Calculated properties

1. LiScPb2O6 (R3): hybrid DFT (HSE06) calculated HOMO-LUMO gap 2.260 eV
2. AgTl2AsSe4 (P1), substitutional Pb impurity at the Ag site (Pb_{Ag}), site fraction 1/4: hybrid DFT (HSE06) calculated HOMO-LUMO gap 0.000 eV
3. ReOF2, neutral Re vacancy defect (Vac_{Re}) in a sheet, 32-atom supercell: hybrid DFT (HSE06) (remark: doubtful: a missing or small moment may come from starting with too little spin, or none) calculated HOMO-LUMO gap 0.000 eV
4. Ta3Nb5P8 (Amm2), Ti substituting for Nb (site 3 of 4), 1 in 10: N12 calculated HOMO-LUMO gap 0.000 eV
5. CuAu-type CuInS2: DFT (LDA) calculated HOMO-LUMO gap 0.000 eV
6. ZnGa2SnN4 (Pmm2), substitutional vanadium impurity at the Sn site, site fraction 1/4: hybrid DFT (HSE06) calculated HOMO-LUMO gap 1.328 eV, M_tot per cell 1 μB, largest single-site spin moment (m_max) 0.844 μB
7. Sn3GeSi2N8 (R3m), neutral Si-on-N antisite defect (Si_{N}) (next to 1 Ge), 28-atom supercell: optPBE-vdW calculated HOMO-LUMO gap 0.000 eV
8. Mn3WO6 (R3), Au substituting for Mn (site 2 of 3), 1 in 12: hybrid DFT (HSE06) calculated HOMO-LUMO gap 1.959 eV, M_tot per cell 16 μB, largest single-site spin moment (m_max) 4.547 μB
9. Sr5CaO6 (C2/m), P substituting for O (site 2 of 2), 1 in 24: DD-RSH-CAM calculated HOMO-LUMO gap 2.719 eV, M_tot per cell 1 μB, largest single-site spin moment (m_max) 0.599 μB
10. MgZn5Te6 (P3m1), substitutional Sb impurity at the Te site (Sb_{Te}) (site 5 of 6), site fraction 1/18: DFT (r2SCAN) calculated HOMO-LUMO gap 0.000 eV
11. NbCl3I (C2/m), substitutional Te impurity at the Cl site (Te_{Cl}) (2-fold site), site fraction 1/18: LC-ωPBE calculated HOMO-LUMO gap 5.546 eV, M_tot per cell 1 μB, largest single-site spin moment (m_max) 0.715 μB
12. orthorhombic Cu3AsS4, substitutional Te impurity at the S site (Te_{S}) (site 2 of 3), site fraction 1/16: HSEsol+SOC calculated HOMO-LUMO gap 1.006 eV
13. Rb2GeCl4Br2 (I4/mmm), Te substituting for Cl, 1 in 16: DFT (PBEsol) calculated HOMO-LUMO gap 0.318 eV
14. Sn3Ge3Si10 (Cm), neutral native Sn interstitial (Sn_{i}), 32-atom supercell: BLYP calculated HOMO-LUMO gap 0.000 eV
15. BeHg2Te3 (P3m1), Ag substituting for Hg (site 2 of 4), 6.25% Ag: DFT (r2SCAN) (remark: doubtful: the moment doesn't fit the electron count, so bands are partly filled on this k-mesh) calculated HOMO-LUMO gap 0.000 eV
16. PbSn4Se5 (C2/m): hybrid DFT (HSE06) calculated HOMO-LUMO gap 0.035 eV